Computed values

Calculations on the (11-20) facet of InGaAlSb3 (P3m1) (film 4.4 angstroms in thickness) with PBE+D3 yield an ionization energy of 4.8 eV.